Q: What does LAK give for Sb2PCl in P3m1 (remark: doubtful)?
A: The D(E) averaged from about 0.4 eV below to about 0.4 eV above E<sub>F</sub> is 0.327 states/eV per atom.

Q: What does DFT-PBE give for CdZn<sub>4</sub>Se<sub>5</sub> in I-4m2 ((001) in-plane biaxial strain of +1.2%)?
A: The harmonic average of the effective mass of holes over crystal directions is 0.201 m_e, the total energy per atom referenced to zero strain is 1.227 meV atom⁻¹ and the avg. in-plane stress (+ = tension) is 0.757 GPa.